[PBEsol with the coupling to phonons] SrCoB (P4/nmm): linear specific heat coefficient = 1.73 mJ/(mol K²)
[PBEsol with the coupling to phonons] C15 Laves phase BaPt2: linear specific heat coefficient = 4.84 mJ/(mol K²)
[PBEsol with the coupling to phonons] Zr2Pd (I4/mcm): linear specific heat coefficient = 15.94 mJ/(mol K²)
[PBEsol with the coupling to phonons] Ta3Re3Si2B (P-62m): linear specific heat coefficient = 15.90 mJ/(mol K²)